Calculated properties

AlFN [#12], in the InNF lattice / TASK / calculated band gap 1.07 eV
GeSi5 [#21], (001) plane strained biaxially by +3%, remaining dimensions unchanged / DFT-PBEsol / calculated band gap 0.27 eV
ClISr [#12] / PBEsol+D3(BJ) / calculated band gap 4.68 eV
Sn2C3 [Imma] / HISS / calculated band gap 0.00 eV
BaCa3Se4 [P4/mmm] / hybrid DFT (HSE06) / calculated band gap 2.87 eV
MoRu2W [#123] / HSE12s / calculated band gap 0.00 eV
Pt4CuZn3 [I4/mmm], +1.5% biaxial strain in the (110) plane / DFT-PBEsol / calculated band gap 0.00 eV
Cl6GaSc [#5] / r2SCAN+D3(BJ) / calculated band gap 3.74 eV
HfS6SnZr [#148] / PBE0 / calculated band gap 1.99 eV
MnO6SrW [#149] / ωB97X / calculated band gap 8.84 eV
O8SiSrV2 [#164] / hybrid DFT (HSE06) (remark: doubtful: the cell's symmetry or starting geometry may have kept it from a lower structure) / calculated band gap 4.47 eV
HfV5 [P2/m], on the lattice of TiV5 / BEEF-vdW / calculated band gap 0.00 eV
AsGeMgSb [#1] / hybrid DFT (HSE06) / calculated band gap 0.00 eV
Ba2PdRhSn4 [#38], biaxial ε∥ = +3%, (100) plane / vdW-DF-C09 / calculated band gap 0.00 eV
B4Co2Cr [#71] / TM / calculated band gap 0.00 eV
K2TeAt6 [I4/m] / hybrid DFT (HSE06) / calculated band gap 1.73 eV